Computed values

Compound & Space group & System & Functional & Result \\
\hline
aluminum monoxycarbide & No. 166 & under biaxial strain of +0.75% in the (10-10) plane & DFT (r2SCAN) & energy relative to the unstrained structure 1.457 meV per atom; average in-plane stress (tensile positive) 3.309 GPa \\
ordered Sc$_{4}$ZrZn$_{0.5}$Hg$_{0.5}$ & No. 139 & - & HSEsol & density of states N(E) averaged over approximately E$_{F}$ ± 0.4 eV 0.941 states/eV per atom \\